Calculated properties

1. Ga$_{2}$La$_{4}$P in C2/m, no. 12: DFT-r2SCAN field gradient Vzz (Ga) 2.93 ×10²¹ V/m², field gradient's asymmetry (Ga) 0.35, quadrupole coupling size (Ga) 12.1 MHz, highest NQR line (Ga) 6.17 MHz, field gradient Vzz (P) 0.99 ×10²¹ V/m², field gradient's asymmetry (P) 0.36
2. Ag$_{4}$Ca$_{5}$Sn in P4/mmm, no. 123: DFT-r2SCAN colour CIELAB (L*) 80, colour CIELAB (a*) 5, colour CIELAB (b*) 7, colour CIELAB (C*) 9
3. BrFr$_{2}$I in R$\bar{3}$m, no. 166: DFT-HSE06 calculated band gap 4.60 eV
4. C$_{11}$H$_{10}$F$_{3}$IN$_{2}$O$_{3}$S in P$\bar{1}$, no. 2: r²SCAN+rVV10 quadrupole coupling size (I) 3010 MHz, highest NQR line (I) 903 MHz
5. As$_{3}$Rh$_{6}$ScSi in P$\bar{6}$m2, no. 187: DFT-r2SCAN electrons per atom (filled shells, Sc 3d) 1.8, band centre from the Fermi level (filled shells, Sc 3d) -2.82 eV, electrons per atom (filled shells, Rh 4d) 8.3, band centre from the Fermi level (filled shells, Rh 4d) -3.07 eV, electrons per atom (filled shells, Si 3p) 2.7, band centre from the Fermi level (filled shells, Si 3p) -4.82 eV
6. AuSr$_{2}$Zn in Amm2, no. 38: DFT-r2SCAN states at Fermi level with spin-orbit coupling 0.57 per eV per atom
7. CuLi$_{5}$S$_{3}$ in C2/c, no. 15: DFT-r2SCAN volume 14.9 Å³/atom
8. AuBiO$_{2}$ in C2/m, no. 12: DFT-r2SCAN distance to the next valence band 0.06 eV
9. Sr2AuGa7 in P-4m2: DFT-r2SCAN states at the Fermi level 0.24 per eV per atom
10. LaAlSe2 in Pm: DFT-r2SCAN energy above hull 120 meV/atom, cohesive energy 4.72 eV/atom, density 5.38 g/cm³
11. chalcopyrite-type zinc tin phosphide: DFT-r2SCAN mean Bader charge (Zn) 0.67 e, mean Bader charge (Sn) 1.04 e, mean Bader charge (P) -0.85 e
12. V(PO$_{4}$)F (vanadium fluorophosphate) in C2/c, no. 15: r²SCAN+U other spins edge below the valence band top 0.86 eV, other spins edge above the conduction band bottom 0.84 eV
13. HfPd$_{12}$Zr$_{3}$ in P4/mmm, no. 123: DFT-r2SCAN permittivity at 633 nm (ε1) 33, permittivity at 633 nm (ε2) 34
14. Cu$_{2}$Ge$_{2}$LaMg$_{2}$ in R$\bar{3}$m, no. 166: DFT-r2SCAN field gradient Vzz (La) 1.05 ×10²¹ V/m², field gradient's asymmetry (La) 0.00, quadrupole coupling size (La) 5.22 MHz, highest NQR line (La) 1.12 MHz, field gradient Vzz (Mg) 0.38 ×10²¹ V/m², field gradient's asymmetry (Mg) 0.00
15. Au$_{4}$Ga$_{2}$Sr$_{3}$ in C2/m, no. 12: DFT-r2SCAN states at the Fermi level 0.53 per eV per atom
16. C$_{6}$H$_{6}$CdCl$_{2}$N$_{4}$ in P2$_{1}$/c, no. 14: r²SCAN+rVV10 elastic constant (C44) 4.2 GPa, elastic constant (C55) 7.2 GPa, elastic constant (C66) 2.0 GPa, elastic constant (C15) 3.3 GPa, elastic constant (C25) 0.8 GPa, elastic constant (C35) -0.4 GPa